According to rev-vdW-DF2, CH3CH2CH2CH adsorbed on Al/Ru-terminated RuAl(110) (remark: some starts fell apart, so it may be short-lived) has a q_Bader(ads) of -0.58 e, an adsorption-induced work function shift Δφ for a surface area of 1.01 nm² per adsorbate of -0.59 eV and a highest harmonic wavenumber of the adsorbate of 3017 cm⁻¹.
According to r2SCAN+rVV10 with HSE06 band edges, Pt replacing Cd in ordered Mg0.75Cd0.25Te (P-43m) (an ordered alloy, with chemical potentials relative to the elements of 0 eV for Pt and 0 eV for Cd) (remark: not checked against measurements) has a formation energy at the VBM for charge state +2 of 1.95 eV, a formation energy at the VBM for charge state +1 of 1.86 eV, a formation energy at the VBM for charge state 0 of 2.57 eV, a formation energy at the VBM for charge state -1 of 4.25 eV, a formation energy at the VBM for charge state -2 of 6.60 eV and a defect formation energy E^f for a mid-gap Fermi level of 2.57 eV.
According to B3LYP-D4/C-PCM, the aqueous cleavage of the Si-N bond of Si(NHSiH3)F2-NHSiH3 (a cluster model of silicon nitride) by H3PO4 with H3O⁺ (3 further explicit waters, etchant at 1 mol/L, its parts already together, associative path) (remark: this method missed its lab check; ωB97M-V's Si-N barriers are far below those from measured etch rates) has a G(top) − G(bottom) at 25 °C for the two points that set the ωB97M-V barrier of 41.8 kJ/mol.
According to rev-vdW-DF2 on r2SCAN+rVV10 geometries, the reaction Ge-O + HCl → Ge-Cl + H-O of one molecule with one Ge-O bond in glassy GeO2 (at one 1.74 Å bond picked as typical, with the attacked Ge bonded to 4 O, and the leaving O to 2 Ge at an angle of 127° to the bond) (remark: not checked against measurements; a learned potential made the glass) has an E(pre-reaction complex) − E(empty glass) − E(free molecule) of -0.40 eV.
According to r2SCAN+rVV10, the band of the symmetric Si-C stretch of CH3 bonded to Si (mixed with the symmetric Si-O stretch of O bonded to two Si; one mode per cell) at the reacting site before the step O-SiMe3* + BCl3 → O-BCl2* + SiMe3Cl (earlier: SiMe3(NMe2) binds at O-H and loses NMe2 as HNMe2) on (101)-oriented alpha-cristobalite SiO2 with 4.9 Q3 Si-OH surface sites per nm² (1.6 nm² cell) (remark: such values missed their lab check in r2SCAN+rVV10; less sure, as it couples to atoms that were held) has a harmonic normal-mode frequency of 600 cm⁻¹ and a ν̃_harm with H replaced by ²H of 545 cm⁻¹.
According to r2SCAN molecular dynamics, one impact of a neutral 50 eV Ar atom on Cl-covered Si0.5Ge0.5(100)(2×1) (two Cl per dimer, one on each atom) (incident along the normal, on a line that passes 1.58 Å from Cl 1.9 Å above the top and 1.82 Å from Si 2.5 Å below the top, slab at 0 K, depths below the host's highest atom, negative above it) (remark: the slab is thin for this impact; one trajectory, not a mean) has a depth z of the projectile 27.4 fs into the simulation of -1.34 Å, a depth z of the projectile 32.1 fs into the simulation of -0.70 Å, a depth z of the projectile 61.1 fs into the simulation of 2.83 Å, a depth z of the projectile 168.6 fs into the simulation of 2.62 Å, a depth z of the projectile 336.6 fs into the simulation of 5.53 Å and a depth z of the projectile 543.6 fs into the simulation of 4.52 Å.
At the DD-RSH-CAM level, interstitial Mo in BiSbTe3 (P2/m) (an ordered alloy) (remark: this charge state isn't settled) shows a r_min(Mo–Te), charge state q = +3 of 2.81 Å and a r_min(Mo–Te), charge state q = +2 of 2.86 Å.
According to rev-vdW-DF2//r2SCAN+rVV10, the reaction Pb* + F* + HCOOH(g) → Pb(HCOO)* + HF(g) at a top Pb atom (originally bonded to 7 F) on β-PbF2(111) (1.35 nm² cell) (remark: not checked against measurements; may include a rearrangement of the surface) has a reaction energy of the ligand's uptake of 0.50 eV.
At the r²SCAN level, an In atom (bonded to 6 O; to 5 O without the defect; 2.68 Å from the defect) at interstitial H (charge -1; as a hydroxyl; nearest metals In at 2.7 Å, In at 2.8 Å, In at 2.8 Å, In at 3.0 Å and In at 3.0 Å) in non-crystalline In–Ga–Zn oxide with [In]:[Ga]:[Zn] = 10:1:1 (remark: such values missed their lab check, which had only other elements; a learned potential made the glass; metals trap two of the electrons, and in HSE06 such forms are almost never as stable as charge +1; includes a lasting rearrangement of the glass) shows a ¹¹⁵In NMR quadrupolar coupling parameter C_Q of 231 MHz and an electric field gradient asymmetry parameter of 0.67.
According to DD-r2SCAN, the H-Mn pair (H_i–Mn_Ga) in hexagonal GaN (in its lowest form at each charge) (remark: not checked against measurements) has a (0/+) charge transition level above the VBM of 1.29 eV, a dε(+1/0)/dP, referenced to the VBM of 11 meV/GPa and a rate of change with pressure of EC − ET for the (+1/0) level of 26 meV/GPa.
According to r2SCAN on r2SCAN+rVV10 geometries, the reaction Si-Si + HBr → Si-Br + H-Si of one molecule with one Si-Si bond in non-crystalline SiOₓ of composition x = 1.75 (Si40O70 cell) (at one 2.32 Å bond picked as typical, with the attacked Si bonded to 3 O and 1 Si, and the leaving Si to 2 O and 2 Si at angles of 106°, 106° and 117° to the bond) (remark: barely checked against measurements; the glass is a bond-switching model; other bonds change too; probably about 0.2 eV too low, to judge by coupled cluster on molecules) has an ETS (vs. free gas + empty glass) of 3.16 eV and an ETS − E(lowest state of the molecule beside the bond) of 1.06 eV.
At the r2SCAN+rVV10 level, wurtzite Al0.67Sc0.33N with Ca on 4.17% of the cation sites and Hf on 4.17% of the cation sites (stress-free, one quasi-random Al28Sc16Hf2Ca2N48 cell) shows a mean Z* of Al normal to the c axis of 2.67 e, a Z*33(Al), mean, with axis 3 along c of 2.77 e, a mean Z* of Sc normal to the c axis of 3.00 e, a Z*33(Sc), mean, with axis 3 along c of 3.26 e, a mean Z* of Hf normal to the c axis of 3.60 e and a Z*33(Hf), mean, with axis 3 along c of 4.39 e.
At the r2SCAN on HSE06 geometries level, Os replacing Zn in wurtzite ZnO (charge +1, spin 3/2, about Cs symmetry, nucleus: O with 3 Zn at 2.00 to 2.03 Å and 1 Os at 2.09 Å, 2.09 Å from the atom with the most spin) (remark: the ground state is unsure; in a test radical the isotropic part was over 25% off the all-electron value) shows an isotropic part of the ¹⁷O hyperfine tensor of -2.27 MHz and an A_dip(¹⁷O) (A∥ = A_iso + 2A_dip) of -2.46 MHz.
According to RPBE, IrO2 (P4_2/mnm) (rutile-type structure, in shear on (110) along [001], other stresses relaxed) (remark: past the first instability in r2SCAN) has a true shear stress at a shear strain of 30.3% of 25.8 GPa, a true shear stress at a shear strain of 31.5% of 25.6 GPa, a true shear stress at a shear strain of 32.4% of 25.3 GPa and a true shear stress at a shear strain of 33.2% of 24.0 GPa.
At the r²SCAN level, rock salt Al0.67Sc0.33N with Ca on 8.33% of the cation sites and Ti on 8.33% of the cation sites (stress-free, one quasi-random Al24Sc16Ti4Ca4N48 cell) (remark: the same calculation in HSE06 missed its lab check) shows a theoretical electronic band gap (counting any defect levels) of 0.42 eV.
According to r²SCAN, C occupying Si sites at the coincidence-lattice interface of tetragonal WSi2(110) against N-terminated TiN(111) (one solute atom per 0.71 nm², matched at 4:9 surface cells, rotated by 0.2°, TiN strained by 1.2% and 0.4%) (remark: not checked against measurements; an idealized interface, with no sites tried inside the TiN; the fracture surfaces are metastable) has a ΔEFS of a substitutional solute, bulk WSi2 site to WSi2 fracture surface (negative if bound) of -2.98 eV.